Computed values

* (0 1 0) orthorhombic MgVO$_3$ surface [Cmcm, orthorhombic], 10.1 Å film: LDA net magnetic moment μ 0.20 μB per atom